First-principles data

amorphous Al2O3 with 7.2 OH per nm², carrying the product of O-H* + Mo(NMe2)4 → O-Mo(NMe2)3* + HNMe2, reaction Mo(NMe2)3* + H2 → MoH(NMe2)2* + HNMe2, 1.11 nm² cell by rev-vdW-DF2//r2SCAN+rVV10 (remark: not checked against measurements; a structure isn't fully relaxed; one patch of a glass that a learned potential made; the path was followed in a higher electronic state; the precursor's own reaction is doubtful; the slab has a lower form) => reaction energy to the adsorbed products, relative to the separated reactants -0.28 eV
polar orthorhombic (Pca21) Hf0.5Zr0.5O2 with In on 6.25% of the cation sites and Ta on 6.25% of the cation sites, stress-free, one quasi-random Hf14Zr14In2Ta2O64 cell by r2SCAN+rVV10 (remark: not checked against measurements) => direction-averaged optical permittivity 4.93
tetragonal perovskite PbTiO3, Ga substituting for Ti, each chemical potential set to the energy per atom of the pure element by rev-vdW-DF2 with HSE06 band edges (remark: not checked against measurements) => ΔHf (EF = E_VBM + Eg/2) 4.20 eV, defect charge state q (EF at midgap) -1 e
vacancy-compensated Sb-doped Pca2₁ Hf0.5Zr0.5O2, Sb on 18.8% of cation sites and vacancies on 4.69% of O sites, unstressed, one Hf13Zr13Sb6O61 special quasi-random structure, single-domain, long axis labelled 1, positive 3 along the polarization relative to the fluorite parent phase by hybrid DFT (HSE06) (remark: not checked against measurements) => elastic stiffness coefficient c11 (Voigt notation) 228 GPa, elastic stiffness coefficient c22 (Voigt notation) 272 GPa, elastic stiffness coefficient c33 (Voigt notation) 291 GPa, elastic stiffness coefficient c23 (Voigt notation) 85 GPa, elastic stiffness coefficient c13 (Voigt notation) 51 GPa, elastic stiffness coefficient c12 (Voigt notation) 76 GPa
1L SnS2 on 1L GaS with parallel alignment and AbbA-CaB stacking order, registry given bottom first, anions in caps, strained to a shared lattice constant a by DFT-LDA (remark: not checked against measurements) => E_rel vs. AbbA BcA stacking 5.73 meV per unit cell, interlayer separation measured between the facing planes of atoms 2.936 Å, potential step (top vacuum minus bottom vacuum) -2.7 mV, rigid-layer shear (C) mode frequency 17.7 cm^-1, wavenumber of the rigid-layer breathing mode 30.2 cm^-1
α-quartz SiO2 (P3221), oxygen divacancy, charge -1, spin 1/2, about C2 symmetry, nucleus: Si with 2 O at 1.68 Å and 2 Si at 2.53 Å, with the most spin by r2SCAN on HSE06 geometries => net unpaired spin inside the atomic Voronoi polyhedron 0.329 electrons
Si dangling bond back-bonded to two N and one O near the Si4O5N2/Si(001) interface, 1.9 Å into the amorphous Si4O5N2 from interface 1, total charge 0, reaction: Si• + H2O → Si-OH + H by LC-ωPBE (remark: one path at one site in one model; an end point may not be fully relaxed; not checked against measurements) => EFS relative to neutral DB + H2O(g) -0.38 eV
2×1-reconstructed clean Si(001), reaction SiHCl3(g) → SiCl3* + H* (dissociative adsorption; SiCl3 goes to the Ge atom and H to the Si atom) at neighbouring atoms of two dimers in one row (bare Si and bare Ge), 2.36 nm² supercell by r2SCAN+rVV10 (remark: the path was followed in a higher electronic state) => change in the product's energy relative to the separated reactants on including ZPE 0.01 eV
clean tungsten (110) surface, tris(dimethylamino)silane adsorbed on a full inhibitor layer of aniline (bound by aniline → C6H6N* + ½ H2; 2.0 per nm²), surface cell area 1.48 nm², p = 10 Pa by transition-state theory on r2SCAN+rVV10 (remark: not checked against measurements; its electronic state is in doubt; with estimated vibrations) => log10 of the equilibrium fractional coverage by the intact molecule at 250 °C, ignoring reactions -5.8
In-Ga-Zn oxide (amorphous, 1:1:4 metal atomic ratio), Zn atom (bonded to 5 O; 3.72 Å from the defect) at an O vacancy holding two H (charge 0; as two H on metals; the missing O was bonded to 2 Ga and 1 Zn; nearest metals Zn at 1.9 Å, Ga at 1.9 Å, Ga at 2.1 Å, Ga at 3.0 Å and Ga at 3.1 Å) by DFT (r2SCAN) (remark: such values missed their lab check; a learned potential made the glass; includes a lasting rearrangement of the glass) => ⁶⁷Zn quadrupole coupling constant (C_Q) -26.4 MHz, EFG tensor asymmetry 0.83
gas-phase reaction MnCp(CO)2(SMe2) → MnCp(CO)(SMe2) + CO by a collision-limit estimate on r2SCAN-D4//PBE0-D3(BJ) (remark: not checked against measurements) => log10 of an upper bound on the high-pressure rate constant in s⁻¹ at 200 °C -4.0, log10 of an upper bound on the high-pressure rate constant in s⁻¹ at 300 °C 0.1, log10 of an upper bound on the high-pressure rate constant in s⁻¹ at 400 °C 2.9
tungstenite (WS2) (P63/mmc), Mn substituting for W, best-case growth conditions for incorporation, μ_Mn = -2.13 eV and μ_W = -2.34 eV with the elemental standard states as zero by r2SCAN+rVV10 with HSE06 band edges (remark: not checked against measurements) => formation energy E_f of the defect with charge +1 for a Fermi level at the top of the valence band 1.52 eV, formation energy E_f of the defect with charge 0 for a Fermi level at the top of the valence band 1.77 eV, formation energy E_f of the defect with charge -1 for a Fermi level at the top of the valence band 2.67 eV, formation energy E_f of the defect with charge -2 for a Fermi level at the top of the valence band 4.11 eV, ΔHf (EF = E_VBM + Eg/2) 1.77 eV
the reaction AlH(Cp)* → AlH* + (Cp)* on Al-terminated γ-TiAl(110) by harmonic transition-state theory on RPBE//rev-vdW-DF2 => log10 of the forward rate constant in s⁻¹ at 200 °C 6.9, log10 of the forward rate constant in s⁻¹ at 300 °C 7.9, log10 of the forward rate constant in s⁻¹ at 400 °C 8.6, log₁₀(k_−1/s⁻¹), reverse step, per site with θ = 1 for each reacting adsorbate, T = 300 °C 9.5
bixbyite In2O3 (Ia-3), interstitial Ag by DD-RSH-CAM (remark: a lower state may be missing; less sure for a partly filled d or f shell; the host's gap may be too wide; this method missed its lab check) => (+2/+1) double donor level above the valence band 1.19 eV, (+2/+1) double donor level below the conduction band 2.48 eV
tetragonal (P42/nmc) Hf0.5Zr0.5O2 with Mg on 3.12% of the cation sites and W on 3.12% of the cation sites, stress-free, one quasi-random Hf15Zr15MgWO64 cell by DFT (PBEsol) (remark: not checked against measurements; the atoms moved further after the cell was relaxed, which leaves some stress) => shortest pseudocubic lattice parameter 5.054 Å, second-longest pseudocubic lattice parameter 5.057 Å, long-axis lattice parameter of the pseudocubic cell 5.184 Å
Ru(0001), with a quarter layer of O in hcp hollows (2×2), C atom (bonded to 3 H and N; one of 6 alike) of intact adsorbed SiH(NMe2)3, coverage 0.99 per nm² by PBEsol ΔSCF on r2SCAN+rVV10 geometries (remark: not checked against measurements; at best metastable, as a reacted form is lower; the hole is probably overscreened in this small cell) => EB(C 1s) + Φ(adsorbate-free surface) − EB(C 1s, C bonded to 3 H and N in gas-phase SiH(NMe2)3) 0.31 eV
van der Waals bilayer of WSSe in AbA BcB registry with the S sides of its two S-W-Se layers facing each other, stacking read from the bottom up, capitals denote anions, doped in a symmetric double-gate geometry, carrier temperature 300 K, ions clamped, steps taken as upper minus lower vacuum after extrapolating each to halfway between the outermost atomic planes by rev-vdW-DF2 with spin-orbit coupling (remark: the same calculation in r2SCAN+rVV10 missed its lab check) => potential step ΔV at 3×10¹³ cm⁻² electron doping -23.3 mV
an isolated pair of neutral Cd and In atoms, lowest electronic state found, positive if the In end is positive by scalar-relativistic r2SCAN => permanent dipole moment (PDM) at R = 0.8 Å 0.38 D, permanent dipole moment (PDM) at R = 0.9 Å -0.02 D, permanent dipole moment (PDM) at R = 1 Å 0.41 D, permanent dipole moment (PDM) at R = 1.1 Å -0.01 D, permanent dipole moment (PDM) at R = 1.2 Å 0.21 D, permanent dipole moment (PDM) at R = 1.3 Å 0.13 D
Na2HgPb (Cmcm), structure relaxed with r2SCAN, axes chosen so that a > b > c by DFT (r2SCAN) => Sharvin conductance per unit area through the (001) plane 0.167 ×10¹⁵ S/m², Sharvin conductance per unit area through the (100) plane 0.0571 ×10¹⁵ S/m², Sharvin conductance per unit area through the (010) plane 0.153 ×10¹⁵ S/m², Sharvin conductance per unit area through the (110) plane 0.130 ×10¹⁵ S/m², Sharvin conductance per unit area through the (101) plane 0.147 ×10¹⁵ S/m², Sharvin conductance per unit area through the (011) plane 0.154 ×10¹⁵ S/m²
amorphous-phase InGaZnO4, O atom (bonded to 2 Ga and 1 Zn at 1.82 to 1.98 Å), undefected host, quenched structure no. 2 by LAK on r2SCAN geometries (remark: such values missed their lab check; a learned potential made the glass) => C_Q (e²qQ/h) of ¹⁷O 4.36 MHz
gas-phase reaction of RhH(CO)3 with H2 giving the oxidative-addition product RhH3(CO)3 by ωB97M-V//ωB97X-D3(BJ) (remark: this method missed its lab check on activation energies; a lower saddle may exist) => enthalpy change at 298 K from the separated reactants to the singlet activated complex of step 2 of 2 1.6 kJ/mol
the gas-phase dissociative electron attachment e⁻ + SnCl3(NiPr2) → SnCl3 + NiPr2⁻ by ωB97M-V//ωB97X-D3(BJ) (remark: not checked against measurements) => thermochemical threshold at 0 K 1.81 eV
atomistic model 4 of SiO2 on the basal planes of 4H-SiC, C atom (bonded to 3 Si at 1.78 to 1.79 Å; 2.1 Å from the defect's centre; 3.1 Å into the 4H-SiC from the interface at the C face (000-1) of 4H-SiC) at a Si vacancy (charge -3; spin moment 1 μB; 3.9 Å into the 4H-SiC from the interface at the C face (000-1) of 4H-SiC) in a stack by PBEsol ΔSCF on HSE06 geometries (remark: atoms' shifts narrowly missed their lab check; one small model of the interface; the mean of any spin-split line) => defect-induced shift in the C 1s binding energy of the same atom -2.84 eV
gas-phase reaction Si(NEtMe)(OMe)3 → Si(NHMe)(OMe)3 + C2H4 by PBE0-D3(BJ) (remark: not checked against measurements) => single-step enthalpy barrier at 298 K 282.4 kJ/mol, entropy of activation at 298 K and 1 bar (one step) -8 J/(mol K)
clean NiSi(010) (Pnma setting, b the shortest axis), Ti atom (bonded to 4 Cl, and to Si of the surface) of intact adsorbed TiCl4, surface concentration Γ = 0.89 nm⁻² by r2SCAN ΔSCF on r2SCAN+rVV10 geometries (remark: its lab check passed, but had no case like this; the thin slab distorts; the surface is metastable, as it has a lower form; may be in another magnetic state; its calibration, in a metal, may not carry over; at best metastable, as a reacted form is lower; less sure for a transition metal in a compound) => Ti 2p3/2 binding energy (referenced to the Fermi level, calibrated to one measured line) 453.68 eV
one Au atom on free-standing monolayer h-BN with a single B vacancy, at 6% biaxial tension by RPBE on r2SCAN+rVV10 geometries (remark: the same calculation in r2SCAN+rVV10 missed its lab check) => Eb at the lowest-energy site, relative to the free atom (positive = bound) 3.42 eV, ETS (through-sheet penetration, free atom = 0) -2.97 eV, most favourable site energy, adatom on the perfect sheet taken as zero -3.51 eV, transition-state energy for passing through the sheet, relative to an adatom on the pristine sheet -3.07 eV
electron ionization of gaseous SnH3(OH) with neutral loss of SnH3 to leave OH⁺ and 2 free electrons by PBE0-D3(BJ)//ωB97X-D3(BJ) (remark: not checked against measurements) => thermochemical threshold at 0 K 16.66 eV
reaction Ti(N(CH3)2)3(Cp)* → Ti(N(CH3)2)3* + (Cp)* on Si-terminated TiSi(210) (axes b < c < a) by harmonic transition-state theory on r2SCAN+rVV10//rev-vdW-DF2 (remark: the same calculation in rev-vdW-DF2 missed its lab check on barriers) => log10 of the forward rate constant in s⁻¹ at 200 °C 4.5, log10 of the forward rate constant in s⁻¹ at 300 °C 5.9, log10 of the forward rate constant in s⁻¹ at 400 °C 6.9, log₁₀(k_−1/s⁻¹), reverse step, per site with θ = 1 for each reacting adsorbate, T = 300 °C -6.6, log10 of the reactive sticking coefficient at 300 °C -2.9
gas-phase reaction [ZnMe(OtBu)]2 → 2 ZnMe(OtBu) by CCSD(T)//PBE0-D3(BJ) (remark: not checked against measurements) => ΔH_298K of dissociation 176.0 kJ/mol
gas-phase reaction La(OEt)3 + NH3 → La(NH2)(OEt)2 + EtOH by PBE0-D3(BJ) => magnitude of the imaginary vibrational frequency at the first-order saddle point 153 cm^-1, transition-state N-H bond length (bond being broken) 1.533 Å, transition-state La-O bond length (bond being broken) 2.523 Å, RTS(O-H) for bond formation 1.072 Å, RTS(La-N) for bond formation 2.453 Å
bilayer of α-In2Se3-type In2S3 (fourfold side down) on α-In2Se3-type In2S3 (fourfold side up) in AcBbA CbBaC stacking, stacking notation starts at the bottom, capitals mark anions by HSE06-D3(BJ) on r2SCAN+rVV10 geometries (remark: not checked against measurements; a layer's own planes slip at some shifts, so it may keep its form only by symmetry; sensitive to the layer spacing, which this method didn't relax) => energy relative to AcBbA BaAcB stacking -0.90 meV per unit cell
Nb4V2Si5 (Ibam), r2SCAN structure, axes c < a < b by LAK => Fermi velocity averaged over the Fermi surface 2.96 ×10⁵ m/s